TASK predicts that P on Si's site near the interface of SiO2 on Si(001) (7.8 Å into the Si from interface 1) (remark: one site in one model; shallow levels aren't counted) has a single stable charge state over the full range of EF in the Si gap of 1 e.